We ran HSE06@PBE on a two-dimensional (2D) nanosheet of SnGeS<sub>3</sub> (in-plane ε<sub>xx</sub> = ε<sub>yy</sub> = +3%) and found that its theoretical band-gap energy is 2.78 eV. When tetragonal Cu<sub>9</sub>Mn<sub>2</sub>Sb (space group No. 123) is calculated with GGA-PBEsol, the ΔE<sub>f</sub> is 0.13 eV per atom.